Compound; Space group; System; Method; Remark; Result
Zr3CN2; P-6m2; Mo substituting for Zr (site 2 of 4), 5.56% Mo; r²SCAN; -; N(E) within ~0.4 eV of EF 0.248 states/eV per atom
MoTa2Ge2Si4; C2, no. 5; (001) surface plane, d_slab = 6.6 Å; r²SCAN; -; N(E) within ~0.2 eV of EF 0.724 states/eV per atom
InAlPd6; Fm-3m, no. 225; -; r²SCAN; -; "Poisson's ratio νH in the Hill approximation 0.376; aggregate compressional wave velocity VP 4.684 km s⁻¹; transverse sound velocity vt of the polycrystalline aggregate 2.090 km s⁻¹; ΘD (elastic) 282.9 K"
rubidium copper trichloride; I4/mmm, no. 139; neutral interstitial oxygen atom (O(i)), 30-atom supercell; LC-ωPBE; -; "net spin magnetic moment per cell 0.000 Bohr magnetons; largest local magnetic moment (spin contribution) 0.621 Bohr magnetons"
Zn3CdS2Se2; R3m, no. 160; indium dopant on a zinc site (In(Zn)) (next to 4 S), 1 in every 12 substituted; r²SCAN; -; "length of lattice vector a 4.035 angstrom; cell parameter along the c axis 39.44 angstrom; doped-site bond distance d_avg, averaged over the 4 nearest neighbours 2.598 angstrom; ΔV/V (per-atom volumes) 2.757 %"
Ag2Te3; Immm, no. 71; (001) surface plane, d_slab = 14.9 Å; PET-MAD-S 1.6 (machine-learned potential); -; surface energy 0.2 J/m^2
A15 Nb₃Ir; -; Bi dopant on an Ir site, 1 in 8; r²SCAN; -; "length of lattice vector a 5.175 angstrom; doped-site bond distance d_avg, averaged over the 12 nearest neighbours 2.959 angstrom; ΔV/V (per-atom volumes) 1.481 %"
Cu8Rh; I4/mmm, no. 139; (110) surface plane, d_slab = 16.1 Å; r²SCAN; -; N(E) within ~0.2 eV of EF 0.415 states/eV per atom
TiZrHfS6; Cm, no. 8; free-standing 2D crystal, 2-layer-thick film; rVV10; -; theoretical Eg (direct) 0.624 eV
Ga2In3As3Sb2; Imm2, no. 44; (010) surface plane, d_slab = 8.7 Å; r2SCAN+D3(BJ); -; theoretical Eg (direct) 0.579 eV
Cu2PS4; I-42m, no. 121; antimony dopant on a phosphorus site (Sb(P)), 1 in every 8 substituted; HISS; doubtful: it relaxed to a cell whose proportions differ from the given one's by over 8%; N(E) within ~0.4 eV of EF 0.488 states/eV per atom
Hg3Pb3SeTeS4; Cm, no. 8; -; PBEsol; doubtful; hole eff. mass (directional harmonic avg.) 0.670 m_0
MnFeS3; P21/m; (010) surface, 4.8 Å film; PBEsol; doubtful; total magnetic moment per atom 0.1 μ_B/atom
Ti2HfSe6; P-31m, no. 162; free-standing 2D crystal, 1L nanosheet; r2SCAN+rVV10; -; valence band maximum below the vacuum level 5.5 eV
Ga3Ba4Ge; Pmm2, no. 25; -; HSE06; -; N(E) within ~0.4 eV of EF 0.700 states/eV per atom
Sn3NiPt2La3; P-62m, no. 189; (10-10) surface plane, d_slab = 13.1 Å; r²SCAN; -; surface energy 1.1 J/m^2
linzhiite (iron disilicide); -; (110) surface plane, d_slab = 11.4 Å; HSE06; -; N(E) within ~0.2 eV of EF 0.211 states/eV per atom
MnP-type zirconium monotelluride; Pnma, no. 62; (110) surface plane, d_slab = 10.0 Å; HSE06; doubtful: it includes the strain energy of another functional's geometry; surface energy 1.2 J/m^2
Ta2Nb3Fe; Cm; -; PET-OMat-S (machine-learned potential); -; "Hill-averaged shear modulus GH 39.55 GPa; Young's modulus (Voigt–Reuss–Hill average) 110.9 GPa; highest phonon frequency at q = 0 for the cell used in the calculation 223.0 cm⁻¹; energy relative to the composition-weighted average of Ta5Fe and Nb5Fe in their C2/m forms 11.92 meV per atom; Poisson's ratio νH in the Hill approximation 0.402; aggregate compressional wave velocity VP 4.613 km s⁻¹"
BiSbTe2Se; -; free-standing 2D crystal; PBE0@PBE; -; valence band maximum below the vacuum level 5.9 eV
NiC2N2Se2; C2/m, no. 12; -; r2SCAN+rVV10; -; atomic volume 17 Å³ per atom
Sn2Ca7GeN2; Cmmm, no. 65; neutral tin antisite on the calcium site (Sn(Ca)) (site 1 of 4), 24-atom supercell, elemental reference states; r²SCAN; -; formation energy 1.8 eV
AgBi3S5; C2/m; Cd substituting for Bi (site 1 of 3), 1 in 18; PBEsol; doubtful; substitution energy -0.1 eV
HgBaKSb; F-43m, no. 216; (110) surface plane, d_slab = 8.7 Å; HSE06; -; conduction band minimum below the vacuum level 2.5 eV